Calculations on Mg on Si's site next to interstitial C in 4H-SiC (P63mc) (4H polytype, charge +1, Cs symmetry, local vibrational mode: the 3rd highest of 8, mostly of atoms other than the defect's C and Mg) with PBEsol at r2SCAN's lattice (remark: may lie within the host's longitudinal optical band) yield a vibrational frequency in the harmonic approximation of 964 cm^-1.
Calculations on the first intermediate in the aqueous cleavage of the V-O bond of VO(OH)2-OVO(OH)2 (a cluster model of V2O5) by HF2⁻ (3 further explicit waters, etchant at 1 mol/L, a path on which the metal first binds the new group; at this point: with the bond whole and a new group other than water on the metal) with ωB97M-V/SMD//B3LYP-D4 yield a Wiberg bond index of the V–O bond to the leaving group of 0.77.
With transition-state theory on r2SCAN+rVV10 with RPBE's prefactor, we obtain for a single rhodium adatom at a close-packed step of Ni(100) (remark: this method missed its lab check on barriers) a per-path rate constant for hopping along the foot of the step at 25 °C of 1200 s⁻¹, a per-path rate constant for hopping along the foot of the step at 100 °C of 96000 s⁻¹, a per-path rate constant for hopping along the foot of the step at 250 °C of 1.4e+07 s⁻¹ and a per-path rate constant for hopping along the foot of the step at 400 °C of 2.2e+08 s⁻¹.
Calculations on a C atom (bonded to 2 H, C and Si) of intact adsorbed (3-aminopropyl)triethoxysilane on amorphous SiO2 with 4.1 F per nm² (coverage 0.69 per nm²) with PBEsol ΔSCF on r2SCAN+rVV10 geometries (remark: not checked against measurements; one small patch, and a learned potential made the glass; the surface is metastable, as it has a lower form) yield a core-level C 1s binding-energy shift (relative to C bonded to 2 H, C and Si in gaseous APTES) of 0.33 eV.
With r2SCAN on r2SCAN+rVV10 geometries, we obtain for a Si atom (bonded to N and 3 C; one of 2 alike) of intact adsorbed SiMe3(NHSiMe3) on bare Ta(110) (coverage 0.81 per nm²) a Bader atomic charge q(Si) in the electronic ground state of 2.83 e, a Bader charge of Si with the core hole (hole charge included) of 2.02 e, a screening electrons gained by the adsorbate with the core hole (Bader count, which overstates charge transfer) of 0.44 and a range (max − min) of Si 2p3/2 shifts over like atoms in the initial-state approximation of 0.05 eV.
Calculations on the band of the antisymmetric Rh-C stretch of C bonded to O and three Rh (mixed with the skeletal bend at C bonded to O and three Rh; one mode per cell) at the reacting site after the step Ni(CO)4 → Ni(CO)3* + CO* on Rh(111) with no preadsorbed species (1.0 nm² cell) with rev-vdW-DF2 (remark: not checked against measurements; the product may have lower forms) yield an integrated IR absorption intensity per cell, polarised along the surface normal of 0.0 km/mol.
With rev-vdW-DF2 on r2SCAN+rVV10 geometries, we obtain for the reaction Si-Si + HBr → Si-Br + H-Si of one molecule with one Si-Si bond in hydrogenated amorphous silicon-carbon alloy (a-SiC:H) with 42 at.% H (model composition Si40C44H60) (at the bond with the lowest transition state found) (remark: barely checked against measurements; the glass is a bond-switching model; probably about 0.2 eV too low, to judge by coupled cluster on molecules) an activation energy relative to the molecule's lowest-energy state next to the bond of 0.71 eV.
With PW6B95-D3(BJ) on a saddle from the learned potential OrbMol-v2, we obtain for the ligand redistribution MoH2Cl3(g) + SiH4(g) → MoH3Cl2(g) + SiH3Cl(g) (remark: not checked against measurements; DFT didn't confirm this saddle) a relative electronic energy of the doublet TS (separated reactants = 0) of 46.0 kJ mol⁻¹.
With RPBE//r2SCAN+rVV10, we obtain for the reaction O-H* + ZnEt2 → O-ZnEt* + C2H6 (first ligand exchange) on a-Al2O3 surface, OH coverage 7.2 nm⁻² (1.11 nm² cell) (remark: r2SCAN+rVV10 missed its lab check on barriers; one patch of a glass that a learned potential made) a ΔE‡ (from the adsorbed state) of 0.27 eV, a transition-state energy relative to the separated reactants of 0.72 eV, a reverse activation energy from the adsorbed products of 1.66 eV and an overall activation energy, largest rise from any state to a later one, with desorption included of 0.72 eV.
Calculations on a bismuth-for-yttrium substitution in bixbyite Y2O3 (on the Y site with 6 O neighbours at a mean 2.28 Å, net spin 1 μB at charge -1 and 0 μB at charge -2, in a metastable form at charge -1) with DD-r2SCAN (remark: one charge is never the lowest (negative U); such barriers missed their lab check, and real ones can be far lower) yield an electron capture barrier Eb (classical, CCD, initial charge state q = -1) of 0.04 eV and a Marcus barrier height for electron trapping at the defect with charge -1 of 0.05 eV.
Calculations on Al–O bond cleavage in Al(OH)2(H2O)-OAl(OH)2(H2O) (a cluster model of Al2O3) by H2O2 in aqueous solution with the reagent's O–O bond left intact (3 further explicit waters, etchant at 1 mol/L, a path on which the metal first binds the new group) with ωB97M-V/SMD//B3LYP-D4 (remark: this method missed its lab check; the metal has fewer neighbors than in many solids, so may react far more easily than its film; the metal may hold too few waters; ωB97M-V's barriers on metals are below measured ones; forms with a further bridge, which can be much lower, were left out) yield a ΔG‡(25 °C, largest rise from reactants or any earlier minimum) of 50.8 kJ mol⁻¹ and a log10 of the per-bond transition state theory rate in s⁻¹ at 25 °C in 1 M etchant of 3.9.
With r2SCAN on r2SCAN+rVV10 geometries, we obtain for a surface O atom (bonded to H and Ti, and to Al of the adsorbate; donating an H bond to O; level with the adsorbate-free surface's top heavy atom) beside intact adsorbed AlMe3 on hydroxylated anatase TiO2(001), with 4.7 terminal OH per nm² (coverage 0.78 per nm²) (remark: the real surface's full reconstruction is left out; at best metastable, as a reacted form is lower) a Bader atomic charge q(O) in the electronic ground state of -1.37 e and a Bader charge of O with the core hole (hole charge included) of -0.85 e.